With DFT-r2SCAN, we obtain for Ti2Ga2O in P63/mmc a density ρ of 5.97 g/cm3, an energy of cohesion of 4.84 eV/atom and a DOS at the Fermi level of 0.526 per eV per atom.